According to harmonic transition-state theory on optB88-vdW//rev-vdW-DF2, the splitting of adsorbed MoCl$_4$ into adsorbed MoCl$_3$ and one Cl adatom on the Si-terminated (112) face of tetragonal MoSi$_2$ precovered with chlorine at an areal density of 8.1 atoms/nm² (1.24 nm² of surface per periodic cell) (remark: the same calculation in rev-vdW-DF2 missed its lab check on clean surfaces' barriers; the surface itself rearranges; the layer has a lower arrangement that the search missed; may include a further rebuilding of the surface; no saddle, and the path may rise further; may be too fast, as any rise to the separated fragments isn't counted) has a log10 of the forward rate constant in s⁻¹ (200 °C) of -11.4, a log10 of the forward rate constant in s⁻¹ (300 °C) of -7.8 and a log10 of the forward rate constant in s⁻¹ (400 °C) of -5.2.
According to harmonic transition-state theory on RPBE//rev-vdW-DF2, the conversion of Al(CH3CH(CH2)CH3)3* and RuF5* into Al(CH3CH(CH2)CH3)3F* and RuF4* on aluminum/ruthenium-terminated RuAl(110) (remark: close to its periodic image, so may depend on the cell's size; further bonds break past the saddle) has a log10 of the forward rate constant in s⁻¹ (200 °C, per site at unit coverages) of 4.1, a log10 of the forward rate constant in s⁻¹ (300 °C, per site at unit coverages) of 5.5, a log10 of the forward rate constant in s⁻¹ (400 °C, per site at unit coverages) of 6.4 and a log10 of the backward rate constant in s⁻¹ (300 °C, per site at unit coverages) of -2.2.
At the harmonic transition-state theory on RPBE//rev-vdW-DF2 level, the reaction Ru(CH2CHCHCH2)(PhEt)* → Ru(CH2CHCHCH2)* + PhEt* on Ru(10-15) precovered with 5.9 NH per nm² (1.69 nm² cell, PhEt: ethylbenzene) (remark: the layer rearranges into a higher form than its reference, and a lower one may exist; the barrier may be far too high, as the path may not begin at the reactant's lowest pose; the search may have missed a lower arrangement of the layer; may be too fast, as any rise to the separated fragments isn't counted; the reactant is unbound in this method, so this means little) shows a log10 of the forward rate constant in s⁻¹ (200 °C) of 6.7, a log10 of the forward rate constant in s⁻¹ (300 °C) of 7.8 and a log10 of the forward rate constant in s⁻¹ (400 °C) of 8.6.
At the harmonic transition-state theory on RPBE//rev-vdW-DF2 level, the reaction Ta(HCl)NCl4* → TaNCl4* + HCl* on N-terminated ε-TaN(10-11) (remark: no saddle, as the path falls straight to the products; a reactant or product has no intact minimum; further bonds break past the saddle) shows a log10 of the forward rate constant in s⁻¹ (200 °C) of 13.0, a log10 of the forward rate constant in s⁻¹ (300 °C) of 13.1 and a log10 of the forward rate constant in s⁻¹ (400 °C) of 13.1.
According to harmonic transition-state theory on rev-vdW-DF2, the reaction Mo(CH2CHCH2)Cp(CO)2* + O* → Mo(CH2CCH2)Cp(CO)2* + OH* on Mo(111) (remark: this method missed its lab check on barriers) has a log10 of the forward rate constant in s⁻¹ (200 °C, per site at unit coverages) of -0.2, a log10 of the forward rate constant in s⁻¹ (300 °C, per site at unit coverages) of 2.3, a log10 of the forward rate constant in s⁻¹ (400 °C, per site at unit coverages) of 4.1 and a log10 of the backward rate constant in s⁻¹ (300 °C, per site at unit coverages) of 3.0.
According to harmonic transition-state theory on r²SCAN+rVV10//rev-vdW-DF2, MoOCl* → MoO* + Cl* on O-precovered, Si-terminated Mo$_3$Si(110) (11.8 O/nm²) (1.35 nm² of surface per periodic cell) (remark: the same calculation in rev-vdW-DF2 missed its lab check on clean surfaces' barriers; the surface itself rearranges; the layer rearranges into a higher form than its reference, and a lower one may exist; the layer has a lower arrangement that the search missed; the barrier may be too high, as the path starts above the reactants' lowest state) has a log10 of the forward rate constant in s⁻¹ (200 °C) of -6.3, a log10 of the forward rate constant in s⁻¹ (300 °C) of -3.1 and a log10 of the forward rate constant in s⁻¹ (400 °C) of -0.8.
At the harmonic transition-state theory on r²SCAN+rVV10//rev-vdW-DF2 level, the reaction Rh(hfac)(CO)2* → Rh(CF3C(O)CC(CF3)O)(CO)2* + H* on Rh(111) precovered with 0.6 hfac per nm² (1.57 nm² cell, hfac: hexafluoroacetylacetonate) (remark: the same calculation in rev-vdW-DF2 missed its lab check on clean surfaces' barriers; the slab's lower magnetic state isn't used; may be too fast, as any rise to the separated fragments isn't counted) shows a log10 of the forward rate constant in s⁻¹ (200 °C) of 0.0, a log10 of the forward rate constant in s⁻¹ (300 °C) of 2.4, a log10 of the forward rate constant in s⁻¹ (400 °C) of 4.1 and a log10 of the reaction probability per collision from the gas (300 °C, if the layer doesn't block it) of 0.0.
At the harmonic transition-state theory on r²SCAN+rVV10//rev-vdW-DF2 level, loss of one H atom from adsorbed CH$_3$CHCH$_2$ to the surface, forming CH$_3$CHCH* and H*, on Al-terminated Ni$_2$Al$_3$(10-11) (remark: the same calculation in rev-vdW-DF2 missed its lab check on barriers) shows a log10 of the forward rate constant in s⁻¹ (200 °C) of 0.7, a log10 of the forward rate constant in s⁻¹ (300 °C) of 3.0, a log10 of the forward rate constant in s⁻¹ (400 °C) of 4.6, a log10 of the backward rate constant in s⁻¹ (300 °C, per site at unit coverages) of 5.0 and a log10 of the reaction probability per collision from the gas (300 °C) of -0.4.
According to harmonic transition-state theory on optB88-vdW//rev-vdW-DF2, the elementary step Al(CH$_3$)$_2$ClF* → Al(CH$_3$)$_2$F* + Cl* on D0₂₃-type ZrAl$_3$(110) with Al termination (remark: the same calculation in rev-vdW-DF2 missed its lab check on barriers; the barrier may be too low, as DFT didn't follow the whole path) has a log10 of the forward rate constant in s⁻¹ (200 °C) of 6.6, a log10 of the forward rate constant in s⁻¹ (300 °C) of 7.6, a log10 of the forward rate constant in s⁻¹ (400 °C) of 8.3 and a log10 of the backward rate constant in s⁻¹ (300 °C, per site at unit coverages) of 8.5.
At the harmonic transition-state theory on r²SCAN+rVV10//rev-vdW-DF2 level, SiHI$_2$(a) → SiHI(a) + I(a) on Ti$_5$Si$_3$(0001)-Si/Ti (remark: the same calculation in rev-vdW-DF2 missed its lab check on barriers; run without spin, with rev-vdW-DF2's change with spin added; the program warned about an electronic state; further bonds break past the saddle) shows a log10 of the forward rate constant in s⁻¹ (200 °C) of 4.1, a log10 of the forward rate constant in s⁻¹ (300 °C) of 5.6, a log10 of the forward rate constant in s⁻¹ (400 °C) of 6.7 and a log10 of the backward rate constant in s⁻¹ (300 °C, per site at unit coverages) of -6.2.
According to harmonic transition-state theory on r²SCAN+rVV10//rev-vdW-DF2, the surface reaction SiH$_2$Cl$_2$* → SiHCl$_2$* + H* over PtSi(011), Si-terminated, axes b < a < c, with a preadsorbed F density of 5.1 per nm² (1.58 nm² of surface per periodic cell) (remark: the same calculation in rev-vdW-DF2 missed its lab check on clean surfaces' barriers) has a log10 of the forward rate constant in s⁻¹ (200 °C) of 7.0, a log10 of the forward rate constant in s⁻¹ (300 °C) of 7.7, a log10 of the forward rate constant in s⁻¹ (400 °C) of 8.3 and a log10 of the backward rate constant in s⁻¹ (300 °C, per site at unit coverages) of 7.8.
According to harmonic transition-state theory on rev-vdW-DF2, the reaction Hf(CH3O)(MeCp)2(CH3)(NH3)* → Hf(CH3O)(MeCp)2(NH3)* + CH3* on Hf/N-terminated HfN(100) (remark: this method missed its lab check on barriers) has a log10 of the forward rate constant in s⁻¹ (200 °C) of -0.7, a log10 of the forward rate constant in s⁻¹ (300 °C) of 1.7, a log10 of the forward rate constant in s⁻¹ (400 °C) of 3.3 and a log10 of the backward rate constant in s⁻¹ (300 °C, per site at unit coverages) of 4.1.
At the harmonic transition-state theory on rev-vdW-DF2 level, the decomposition of SiHCl$_3$* into SiHCl$_2$* and Cl* over Si-terminated C54 TiSi$_2$(111) with CH$_3$ preadsorbed at 8.8 × 10¹⁴ cm⁻² (1.36 nm² of surface per periodic cell) (remark: this method missed its lab check on clean surfaces' barriers; the surface itself rearranges; the layer rearranges into a higher form than its reference, and a lower one may exist; may include a further rebuilding of the surface; a lower path may have been missed; may be too fast, as any rise to the separated fragments isn't counted) shows a log10 of the forward rate constant in s⁻¹ (200 °C) of -10.4, a log10 of the forward rate constant in s⁻¹ (300 °C) of -6.5, a log10 of the forward rate constant in s⁻¹ (400 °C) of -3.7 and a log10 of the reaction probability per collision from the gas (300 °C, if the layer doesn't block it) of -19.6.
According to harmonic transition-state theory on optB88-vdW//rev-vdW-DF2, the dissociation step *SiBr$_2$(CH$_3$)$_2$ → *SiBr$_2$CH$_3$ + *CH$_3$ on the (110) facet of W (remark: the same calculation in rev-vdW-DF2 missed its lab check on barriers; the path may rise further; only an estimate, as no saddle converged; further bonds break past the saddle) has a log10 of the forward rate constant in s⁻¹ (200 °C) of 6.9, a log10 of the forward rate constant in s⁻¹ (300 °C) of 7.8, a log10 of the forward rate constant in s⁻¹ (400 °C) of 8.5, a log10 of the backward rate constant in s⁻¹ (300 °C, per site at unit coverages) of -4.7 and a log10 of the reaction probability per collision from the gas (300 °C) of -1.0.
According to harmonic transition-state theory on RPBE//rev-vdW-DF2, the decomposition of Si$_2$H$_6$* to SiH$_3$SiH$_2$* + H* over Co/Si-terminated CoSi(100) in the presence of coadsorbed PF$_3$ (4.3 nm⁻²) (1.17 nm² of surface per periodic cell) has a log10 of the forward rate constant in s⁻¹ (200 °C) of 9.9, a log10 of the forward rate constant in s⁻¹ (300 °C) of 10.4, a log10 of the forward rate constant in s⁻¹ (400 °C) of 10.7, a log10 of the backward rate constant in s⁻¹ (300 °C, per site at unit coverages) of 13.1 and a log10 of the reaction probability per collision from the gas (300 °C, if the layer doesn't block it) of -7.1.
At the harmonic transition-state theory on rev-vdW-DF2 level, the reaction cyclo[CH2CH2CH2CH2CHCH]* → cyclo[CH2CH2CH2CHCHCH]* + H* on Ir(100) (remark: this method missed its lab check on barriers) shows a log10 of the forward rate constant in s⁻¹ (200 °C) of 11.0, a log10 of the forward rate constant in s⁻¹ (300 °C) of 11.3, a log10 of the forward rate constant in s⁻¹ (400 °C) of 11.5, a log10 of the backward rate constant in s⁻¹ (300 °C, per site at unit coverages) of 5.6 and a log10 of the reaction probability per collision from the gas (300 °C) of 0.0.
At the harmonic transition-state theory on RPBE//rev-vdW-DF2 level, HCO* → CO* + H* on Si-terminated HfSi(210) (b < c < a) shows a log10 of the forward rate constant in s⁻¹ (200 °C) of 7.7, a log10 of the forward rate constant in s⁻¹ (300 °C) of 8.7, a log10 of the forward rate constant in s⁻¹ (400 °C) of 9.5 and a log10 of the backward rate constant in s⁻¹ (300 °C, per site at unit coverages) of 9.6.
At the harmonic transition-state theory on optB88-vdW//rev-vdW-DF2 level, Si$_3$H$_8$* → SiH$_3$SiHSiH$_3$* + H* on the Si-terminated CoSi$_2$(111) surface with 1.3 iPr-amd/nm² preadsorbed (1.49 nm² cell, iPr-amd: N,N'-diisopropylacetamidinate) (remark: the same calculation in rev-vdW-DF2 missed its lab check on clean surfaces' barriers) shows a log10 of the forward rate constant in s⁻¹ (200 °C) of 4.2, a log10 of the forward rate constant in s⁻¹ (300 °C) of 5.5, a log10 of the forward rate constant in s⁻¹ (400 °C) of 6.4 and a log10 of the reaction probability per collision from the gas (300 °C, if the layer doesn't block it) of -6.5.
At the harmonic transition-state theory on optB88-vdW//rev-vdW-DF2 level, the reaction Cu(Me-amd)* → Cu* + Me-amd* on Al-terminated θ-CuAl2(001) precovered with 16.4 H per nm² (1.46 nm² cell, Me-amd: N,N'-dimethylacetamidinate) (remark: the same calculation in rev-vdW-DF2 missed its lab check on clean surfaces' barriers; the surface itself rearranges; the layer rearranges into a higher form than its reference, and a lower one may exist; an adsorbed state may be short-lived; it may split as it lands; the saddle has no imaginary mode on a rigid slab; the search may have missed a lower arrangement of the layer; may include a further rebuilding of the surface; may be too fast, as any rise to the separated fragments isn't counted) shows a log10 of the forward rate constant in s⁻¹ (200 °C) of 9.4, a log10 of the forward rate constant in s⁻¹ (300 °C) of 10.1 and a log10 of the forward rate constant in s⁻¹ (400 °C) of 10.5.
According to harmonic transition-state theory on r²SCAN+rVV10//rev-vdW-DF2, the elementary step Mo(NH3)(CO)6* → Mo(CO)6* + NH3* on the Mo/N termination of β-Mo2N(001) (remark: the same calculation in rev-vdW-DF2 missed its lab check on barriers; only an estimate, as no saddle converged) has a log10 of the forward rate constant in s⁻¹ (200 °C) of 8.7, a log10 of the forward rate constant in s⁻¹ (300 °C) of 9.9 and a log10 of the forward rate constant in s⁻¹ (400 °C) of 10.7.
According to harmonic transition-state theory on RPBE//rev-vdW-DF2, the reaction TiBr$_4$* + Al* → TiBr$_3$* + AlBr* on Al-terminated Al$_3$Ti(110) precovered with 17.1 Al per nm² (1.4 nm² of surface per periodic cell) (remark: the surface itself rearranges; the layer rearranges into a higher form than its reference, and a lower one may exist; the path may rise further; only an estimate, as no saddle converged; may be too fast, as any rise to the separated fragments isn't counted) has a log10 of the forward rate constant in s⁻¹ (200 °C, per site at unit coverages) of 13.0, a log10 of the forward rate constant in s⁻¹ (300 °C, per site at unit coverages) of 13.1 and a log10 of the forward rate constant in s⁻¹ (400 °C, per site at unit coverages) of 13.1.
According to harmonic transition-state theory on RPBE//rev-vdW-DF2, the dissociation step *CH$_2$C(O)CHCO → *CH$_2$C(CH)O + *CO on the (111) facet of Pt has a log10 of the forward rate constant in s⁻¹ (200 °C) of 7.9, a log10 of the forward rate constant in s⁻¹ (300 °C) of 9.1, a log10 of the forward rate constant in s⁻¹ (400 °C) of 9.9 and a log10 of the backward rate constant in s⁻¹ (300 °C, per site at unit coverages) of 1.3.
According to harmonic transition-state theory on r²SCAN+rVV10//rev-vdW-DF2, the reaction AlH3(N(CH3)3)* → AlH3* + N(CH3)3* on Al/Ir-terminated IrAl(110) precovered with 2.9 PF3 per nm² (1.02 nm² cell) (remark: the same calculation in rev-vdW-DF2 missed its lab check on clean surfaces' barriers; a bond is so stretched that an adsorbate may be little more than its pieces; it may split as it lands; only an estimate, as no saddle converged; may be too fast, as any rise to the separated fragments isn't counted) has a log10 of the forward rate constant in s⁻¹ (200 °C) of 3.1, a log10 of the forward rate constant in s⁻¹ (300 °C) of 4.8 and a log10 of the forward rate constant in s⁻¹ (400 °C) of 6.0.
At the harmonic transition-state theory on r²SCAN+rVV10//rev-vdW-DF2 level, the reaction Ni(tmeda)Cl2* → Ni(tmeda)Cl* + Cl* on Ni/Si-terminated NiSi(111) precovered with 5.2 CH3 per nm² (1.54 nm² cell, tmeda: tetramethylethylenediamine) (remark: the same calculation in rev-vdW-DF2 missed its lab check on clean surfaces' barriers; DFT didn't follow the whole path; may be too fast, as any rise to the separated fragments isn't counted; may be bound too weakly, as this method favours another spin) shows a log10 of the forward rate constant in s⁻¹ (200 °C) of 5.3, a log10 of the forward rate constant in s⁻¹ (300 °C) of 6.6, a log10 of the forward rate constant in s⁻¹ (400 °C) of 7.6 and a log10 of the reaction probability per collision from the gas (300 °C, if the layer doesn't block it) of -10.4.